Within r2SCAN, V_Si on Si-terminated C11b MoSi₂(101) (unreconstructed surface, lowest-energy termination) (remark: not checked against measurements; this ideal face wouldn't be stable in equilibrium) is found to have a Vineyard attempt frequency (along [010]) of 35 THz and a magnitude of the saddle's imaginary frequency (along [010]) of 3.7 THz.